* triclinic Ca3Au8Sn3 (space group P-1, #2), neutral Au vacancy (VAu) (10-fold site), vs. pure elements, 28 atoms/cell: HSE06 (remark: doubtful: it includes the strain energy of another functional's geometry) formation energy 0.63 eV
* hexagonal AuCu6In (space group P-6m2, #187), neutral Cu vacancy (VCu) (site 2 of 2), vs. pure elements, 24 atoms/cell: PBEsol formation energy 0.80 eV
* monoclinic In5As2Sb3 (space group C2/m, #12), neutral Sb vacancy (VSb) (site 1 of 2), vs. pure elements, 30 atoms/cell: MACE-MPA-0 (machine-learned potential) formation energy 0.08 eV
* tetragonal Li4SSe (space group P4/mmm, #123), neutral antisite Se on the S sublattice (SeS), vs. pure elements, 48 atoms/cell: PBEsol formation energy 0.30 eV
* cubic Ti6Sn2O (space group Fm-3m, #225), neutral Sn vacancy (VSn), vs. pure elements, 36 atoms/cell: LDA (remark: doubtful: it includes the strain energy of another functional's geometry) formation energy 3.33 eV
* SrAu6Ga2 (space group C2/m), neutral Au vacancy (9-fold site), 36-atom cell, from the pure elements: r2SCAN formation energy 0.59 eV
* monoclinic GeSi3 (space group Pm, #6), neutral Si vacancy (VSi) (site 10 of 12), Ge-rich environment, 32 atoms per supercell: PBEsol formation energy 2.59 eV
* tetragonal AgCu3 (space group P4/mmm, #123), neutral Cu vacancy (VCu) (next to 12 Cu), Cu-rich environment, 32 atoms per supercell: SOGGA formation energy 1.29 eV
* HfNiGe2 (space group P4/nmm), neutral Ge interstitial, 32-atom cell, from the pure elements: HSE06 (remark: doubtful: it includes the strain energy of another functional's geometry) formation energy 3.01 eV
* tetragonal PdIn6 (space group P4/mmm, #123), neutral In self-interstitial (In_i), Pd-rich environment, 28 atoms per supercell: r2SCAN formation energy 0.88 eV
* monoclinic InGa4AsSb4 (space group Cm, #8), neutral antisite As on the Sb sublattice (AsSb) (site 3 of 4), vs. pure elements, 30 atoms/cell: HSE06 (remark: doubtful: it includes the strain energy of another functional's geometry) formation energy -0.28 eV
* tetragonal YGa5Al (space group P4/mmm, #123), neutral antisite Ga on the Y sublattice (GaY), vs. pure elements, 28 atoms/cell: PBEsol formation energy 2.52 eV
* tetragonal TiAu2Sn (space group P4/mmm, #123), neutral antisite Sn on the Au sublattice (SnAu), vs. pure elements, 32 atoms/cell: PBEsol formation energy 0.00 eV
* cubic Sc2FePt (space group Fm-3m, #225), neutral antisite Pt on the Fe sublattice (PtFe), vs. pure elements, 32 atoms/cell: HSE06 (remark: doubtful: it includes the strain energy of another functional's geometry) formation energy -5.03 eV
* tetragonal Na2CdGeO4 (space group I-4, #82), neutral antisite Ge on the Na sublattice (GeNa) (site 1 of 2), vs. pure elements, 40 atoms/cell: PBEsol formation energy 3.14 eV
* SbTeI (space group C2/m), neutral Te-on-Sb antisite, 36-atom cell, from the pure elements: r²SCAN+D3(BJ) formation energy 1.04 eV